[harmonic transition-state theory on optB88-vdW//rev-vdW-DF2] the reaction chain-C6* → 2 CCC* on Al-terminated RuAl(100), chain-C6: a chain of bare carbon atoms (remark: the same calculation in rev-vdW-DF2 missed its lab check on barriers): decadic logarithm of the forward rate coefficient in s⁻¹ at 200 °C = -8.0, decadic logarithm of the forward rate coefficient in s⁻¹ at 300 °C = -4.6, decadic logarithm of the forward rate coefficient in s⁻¹ at 400 °C = -2.2, log10 of the reverse rate constant in s⁻¹ at 300 °C, per site at unit coverages = 6.8
[harmonic transition-state theory on r2SCAN+rVV10//rev-vdW-DF2] reaction Al(CH3)(Cp)* → Al(Cp)* + CH3* on Al/Sc-terminated Al3Sc(111) (remark: the same calculation in rev-vdW-DF2 missed its lab check on barriers): decadic logarithm of the forward rate coefficient in s⁻¹ at 200 °C = 5.9, decadic logarithm of the forward rate coefficient in s⁻¹ at 300 °C = 7.0, decadic logarithm of the forward rate coefficient in s⁻¹ at 400 °C = 7.9, log10 of the reverse rate constant in s⁻¹ at 300 °C, per site at unit coverages = 5.5
[harmonic transition-state theory on RPBE//rev-vdW-DF2] the reaction Rh(CH3C(O)CHC(CH2)O)(acac)* → Rh(acac)* + CH3C(O)CHC(CH2)O* on Rh(211), acac: acetylacetonate: decadic logarithm of the forward rate coefficient in s⁻¹ at 200 °C = 1.9, decadic logarithm of the forward rate coefficient in s⁻¹ at 300 °C = 3.7, decadic logarithm of the forward rate coefficient in s⁻¹ at 400 °C = 4.9, log10 of the reverse rate constant in s⁻¹ at 300 °C, per site at unit coverages = 1.3
[harmonic transition-state theory on rev-vdW-DF2] reaction Ru(Me-amd)2(CO)2* → Ru(CH3NC(CH3)NCH2)(Me-amd)(CO)2* + H* on Ru(10-11), Me-amd: N,N'-dimethylacetamidinate (remark: this method missed its lab check on barriers): decadic logarithm of the forward rate coefficient in s⁻¹ at 200 °C = 9.3, decadic logarithm of the forward rate coefficient in s⁻¹ at 300 °C = 9.7, decadic logarithm of the forward rate coefficient in s⁻¹ at 400 °C = 10.1, log10 of the reverse rate constant in s⁻¹ at 300 °C, per site at unit coverages = 4.2, log10 of the reactive sticking coefficient at 300 °C = 0.0